InOCl (Pmmn) was studied in HSEsol, where its magnetic moment equals 0.00 μ_B/atom.